Simulation summary

Formula	Space group	Theory	Result
anatase-type SnO2	I41/amd	DFT (r2SCAN)	5s orbital population per Sn atom (occupied states) 0.6; barycentre of the filled part of the Sn 5s band referenced to the valence band edge E$_{v}$ -6.15 eV; 5p orbital population per Sn atom (occupied states) 0.9; barycentre of the filled part of the Sn 5p band referenced to the valence band edge E$_{v}$ -3.34 eV; 2p orbital population per O atom (occupied states) 5.0; barycentre of the filled part of the O 2p band referenced to the valence band edge E$_{v}$ -1.93 eV
LuCo$_{4}$B$_{4}$ (lutetium cobalt boride)	P4$_{2}$/nmc, #137	DFT (r2SCAN)	2p orbital population per B atom (occupied states) 2.6; occupied B 2p band centre relative to E$_{F}$ -4.73 eV
Y2Ti2O7	Cmc21	DFT (r2SCAN)	4d orbital population per Y atom (occupied states) 1.1; barycentre of the filled part of the Y 4d band referenced to the valence band edge E$_{v}$ -2.63 eV; 3d orbital population per Ti atom (occupied states) 2.0; barycentre of the filled part of the Ti 3d band referenced to the valence band edge E$_{v}$ -2.84 eV; 2p orbital population per O atom (occupied states) 4.9; barycentre of the filled part of the O 2p band referenced to the valence band edge E$_{v}$ -2.01 eV
Ba2LuO4	I4/mmm	DFT (r2SCAN)	2p orbital population per O atom (occupied states) 5.1; occupied O 2p band centre relative to E$_{F}$ -1.53 eV
Ti8Si2Sb	C2/m	DFT (r2SCAN)	3d orbital population per Ti atom (occupied states) 3.0; occupied Ti 3d band centre relative to E$_{F}$ -1.52 eV; 3p orbital population per Si atom (occupied states) 3.2; occupied Si 3p band centre relative to E$_{F}$ -3.20 eV; 5s orbital population per Sb atom (occupied states) 1.5; occupied Sb 5s band centre relative to E$_{F}$ -10.66 eV
KNO2	P21/c	DFT (r2SCAN)	3p orbital population per K atom (occupied states) 6.0; barycentre of the filled part of the K 3p band referenced to the valence band edge E$_{v}$ -12.09 eV; 2p orbital population per N atom (occupied states) 2.5; barycentre of the filled part of the N 2p band referenced to the valence band edge E$_{v}$ -5.90 eV; 2p orbital population per O atom (occupied states) 4.5; barycentre of the filled part of the O 2p band referenced to the valence band edge E$_{v}$ -3.60 eV
KAc$_{2}$TaO$_{6}$ (potassium actinium tantalum oxide)	C2/m, #12	DFT (r2SCAN)	3p orbital population per K atom (occupied states) 5.9; barycentre of the filled part of the K 3p band referenced to the valence band edge E$_{v}$ -12.35 eV; 6d orbital population per Ac atom (occupied states) 1.1; barycentre of the filled part of the Ac 6d band referenced to the valence band edge E$_{v}$ -2.04 eV; 5f orbital population per Ac atom (occupied states) 0.4; barycentre of the filled part of the Ac 5f band referenced to the valence band edge E$_{v}$ -1.41 eV
MgZr$_{6}$Bi$_{2}$ intermetallic	P$\bar{6}$2m, #189	DFT (r2SCAN)	4d orbital population per Zr atom (occupied states) 3.2; occupied Zr 4d band centre relative to E$_{F}$ -1.24 eV; 6s orbital population per Bi atom (occupied states) 1.6; occupied Bi 6s band centre relative to E$_{F}$ -11.61 eV; 6p orbital population per Bi atom (occupied states) 3.7; occupied Bi 6p band centre relative to E$_{F}$ -3.35 eV